DFT results

formula, space group, system, functional, remark, ω_max(Γ) [cm^-1]
monoclinic C8H4As2, "P21/c, no. 14", at 4 GPa, rVV10, doubtful: the cell isn't fully relaxed; without LO-TO splitting, 3113
rhombohedral Pb4MgSe4Te, "R3m, no. 160", -, GFN1-xTB (tight binding), without LO-TO splitting, 229
half-Heusler YNiBi, "F-43m, no. 216", (001)-plane biaxial strain: +1%, PET-OMat-S+D3(BJ) (machine-learned potential), without LO-TO splitting, 185
HfTi2Si3, C2/c, -, PET-OMat-S (machine-learned potential), without LO-TO splitting, 450
cubic BaZrIrAl, "F-43m, no. 216", -, LDA, without LO-TO splitting, 241
tetragonal MoCo4Ga3, "I4/mmm, no. 139", -, PET-OMat-S (machine-learned potential), without LO-TO splitting, 248
rhombohedral Ag5CoSn2, "R3m, no. 160", -, PET-OMat-S (machine-learned potential), without LO-TO splitting, 152
NiB4, R-3m, -, PET-OMat-S (machine-learned potential), without LO-TO splitting, 915
monoclinic ordered K1.5Rb1.5H2Cl, "C2, no. 5", -, GGA-PBEsol, without LO-TO splitting, 634
rhombohedral VMo2C2, "R-3m, no. 166", -, GGA-PBEsol, without LO-TO splitting, 707
orthorhombic Te3MoO12, "Pmmm, no. 47", -, MACE-MPA-0 (machine-learned potential), without LO-TO splitting, 844
trigonal RbLiIrF6, "P312, no. 149", -, r²SCAN, without LO-TO splitting, 607
C3H5N5, P21/c, at 4 GPa, HSE06+D3(BJ), without LO-TO splitting, 3283
Cu2SbSn, Cmmm, -, GGA-PBEsol, without LO-TO splitting, 162
Pb3Be2S5, I4/mmm, -, MACE-MPA-0 (machine-learned potential), doubtful: it relaxed to a cell whose proportions differ from the given one's by over 8%; without LO-TO splitting, 759
orthorhombic Pd4AuCuSn2, "Pmmm, no. 47", (001)-plane biaxial strain: -4.5%, r²SCAN, without LO-TO splitting, 231
tetragonal TaAlW2Mo2, "I4/mmm, no. 139", -, PET-OMat-S (machine-learned potential), without LO-TO splitting, 309
rhombohedral Ga5N4P, "R3m, no. 160", -, PET-MAD-S 1.6 (machine-learned potential), without LO-TO splitting, 692
tetragonal LaBaO2Br, "I4mm, no. 107", -, SevenNet-l3i5+D3(BJ) (machine-learned potential), without LO-TO splitting, 416
Ti3Cu2Al, P4/mmm, -, HSE, without LO-TO splitting, 320
orthorhombic V3NbMn4, "Pmmm, no. 47", -, MACE-MPA-0 (machine-learned potential), without LO-TO splitting, 311
hexagonal YI3 (yttrium(III) iodide), "P63/m, no. 176", lattice fixed to that of NpI3, r²SCAN, without LO-TO splitting, 134
cubic MgNbOsAl, "F-43m, no. 216", -, N12, without LO-TO splitting, 374
cubic Tl4MoS4, "P-43m, no. 215", -, GGA-PBEsol, without LO-TO splitting, 379